Simulation summary

formula & space group & case & theory & remark & result \\
\hline
short-circuited thin-film capacitor of (001)-oriented P4mm PbTiO3 contacted by the SrO planes of two SrMoO3(001) electrodes & - & t_FE = 17 cation layers, TiO2-terminated, cubic perovskite SrMoO3 strained to the FE lattice, sharp interfaces, single domain & HSE06 band edges on the r2SCAN+rVV10 line-up & this method missed its lab check; sensitive to the k-mesh; carriers spilled into the film in r2SCAN+rVV10, so barriers and fields reflect a pinned band edge, not the interface & electron barrier Φ_e at the interface with negative bound polarization charge 1.03 eV; electron Schottky barrier height with polarization pointing toward the interface -0.09 eV; depth of the valence-band maximum below the electrode Fermi level (P away from the interface) 1.82 eV; p-type SBH (polarization into the interface) 2.95 eV \\
4H-SiC & - & O replacing C (OC), 4H polytype, charge 0, on the C site with 4 Si at 1.89 Å, atom: Si with 1 O at 1.68 Å and 3 C at 1.84 to 1.91 Å, 1.7 Å from the defect & HSE06 ΔSCF on r2SCAN geometries & such values missed their lab check; the frozen core may make Si's shifts 10 to 20% too large & ΔE_B(Si 2p) relative to the same site in the perfect lattice 0.65 eV; Si 2p core-level shift with respect to the site-averaged pristine bulk value 0.67 eV \\
splitting of adsorbed SiH2Br2 into adsorbed SiHBr2 and one hydrogen adatom on the silicon-terminated (10-11) plane of hexagonal MoSi2 & - & - & harmonic transition-state theory on RPBE//rev-vdW-DF2 & the saddle is mainly another motion than the bond's breaking; further bonds break past the saddle & base-10 logarithm of the reactive sticking coefficient at 300 °C -9.4 \\
clean platinum (111) surface & - & reaction MoO2Cl2 → MoO2Cl* + Cl* at a full inhibitor layer of aniline (bound by aniline → aniline*; 1.8 per nm²), 1.67 nm² periodic slab model & r2SCAN+rVV10 & not checked against measurements & reaction energy from the separated reactants to the adsorbed products -1.90 eV \\
cyclo[CH(O)CH2CH2CHCHCH2CH2CH]* + O* → cyclo[CCH2CH2CH(O)CHCH2CH2CH]* + OH* on Rh(211) & - & - & harmonic transition-state theory on RPBE//rev-vdW-DF2 & - & log10 k_fwd (s⁻¹ per site, unit coverages) at 200 °C -0.6; log10 k_fwd (s⁻¹ per site, unit coverages) at 300 °C 1.7; log10 k_fwd (s⁻¹ per site, unit coverages) at 400 °C 3.4; log10(k_rev/s⁻¹) at 300 °C, per site at unit coverages -1.2 \\
amorphous In-Ga oxide (In:Ga = 1:1) & - & O atom (bonded to 1 In and 2 Ga; 2.96 Å from the defect) at an O vacancy (charge 0; the missing O was bonded to 3 Ga; nearest metals Ga at 1.5 Å, Ga at 1.7 Å, Ga at 2.5 Å, In at 3.0 Å and Ga at 3.3 Å) & r²SCAN & such values missed their lab check; a learned potential made the glass & C_Q(¹⁷O) 5.79 MHz; EFG asymmetry parameter η 0.40 \\
a-Si3N4 with 4.3 F/nm² and 4.3 NH/nm² & - & MoF6 adsorbed, 1.16 nm² periodic slab model & rev-vdW-DF2//r2SCAN+rVV10 & not checked against measurements; one patch of a glass that a learned potential made; the slab has a lower form & molecular E_ads, negative for exothermic adsorption -0.32 eV \\
Zr–N bond-breaking reaction of ZrF3-NHZr(OH)3 (a cluster representing an oxidized zirconium nitride surface) with F⁻ in water & - & 3 extra explicit H2O, [etchant] = 1 M, incoming ligand coordinates to the metal first & ωB97M-V/C-PCM//B3LYP-D4 & this method missed its lab check; the change with temperature is unreliable; the metal has fewer neighbors than in many solids, so may react far more easily than its film; the metal may hold too few waters; ωB97M-V's barriers on metals are below measured ones; forms with a further bridge, which can be much lower, were left out & decadic logarithm of the Eyring–Polanyi rate per bond in s⁻¹ at 80 °C with etchant at 1 mol dm⁻³ -2.8 \\
melt-quenched amorphous InGaZnO4 (quench rate 270 K/ps) & - & O atom (bonded to 1 In, 1 Ga and 1 Zn; 3.78 Å from the defect) at interstitial H (charge -1; as a hydroxyl; nearest metals In at 2.7 Å, In at 2.8 Å, Ga at 3.2 Å, In at 3.5 Å and Zn at 3.5 Å) & r²SCAN & such values missed their lab check; a learned potential made the glass; it may ionize in a larger cell; metals trap two of the electrons, and in HSE06 such forms are almost never as stable as charge +1 & C_Q(¹⁷O) 4.49 MHz; EFG asymmetry parameter η 0.85 \\
HfZrO4 & Pc & Si on Hf's site next to interstitial O, an ordered alloy, in its lowest form at each charge & r²SCAN & not checked against measurements & relaxation volume for q = -2, E_F at the VBM 7.8 Å³; charge-state -2 relaxation volume, Fermi level pinned to the conduction band edge 3.6 Å³; biaxial strain coefficient of the formation energy ((001) plane, tensile strain positive) in charge state -2, Fermi energy at the valence-band maximum 14 meV/%; strain sensitivity of the charged-state formation energy at the VBM, q = -2, uniaxial tensile stress along [100], signed per unit tensile strain 11 meV/% \\
amorphous Al2O3 with 7.2 OH per 100 Å² of surface & - & reaction O-[C4H12NSi]* + WCl5 → O-WCl4* + [C4H12NSi]Cl at a full inhibitor layer of bis(dimethylamino)dimethylsilane (bound by SiMe2(NMe2)2 + H* → SiC4H12N* + C2H7N; 1.8 per nm²), 1.11 nm² periodic slab model & rev-vdW-DF2//r2SCAN+rVV10 & not checked against measurements; one patch of a glass that a learned potential made; the slab has a lower form & reaction energy from the separated reactants to the adsorbed products -1.04 eV; net reaction energy with reactants and products at infinite separation -0.64 eV \\
a-SiO2 functionalized with OH at 4.1 groups/nm² & - & C atom (in C16H41HfN4; bonded to 3 H and C; C-C 1.52 Å) of reacted Hf(NEt2)4 (turned into C16H41HfN4 (with H from the slab, on O)), surface concentration Γ = 0.34 nm⁻² & r2SCAN+rVV10 & one small patch, and a learned potential made the glass; the surface is metastable, as it has a lower form; other products may be lower & C-H bond distance 1.09 angstrom; perpendicular height above the outermost heavy atom of the adsorbate-free substrate -2.2 angstrom \\